{"compound": "perovskite-type SrZrO3 in which tin replaces 4 of the zirconium atoms in 8 formula units", "system": "one quasi-random cell, stress-free, space group P-1, pseudocubic axes a ≤ b ≤ c, single domain at 0 K and fixed strain", "method": "DFT (LDA)", "remark": "the same calculation in r2SCAN+rVV10 missed its lab check", "mean static permittivity": 21.9, "static permittivity along a": 23.3, "static permittivity along b": 21.6, "static permittivity along c": 20.8}